Calculated properties

wurtzite indium nitride (P6₃mc), Hf_In, charge +1 / DFT-r2SCAN / on-site force constant of Hf along the softest direction: 24.4 eV/Å² / on-site force constant of Hf along the intermediate principal axis: 26.4 eV/Å² / on-site spring constant k_max of hafnium in the direction of greatest stiffness: 26.4 eV/Å²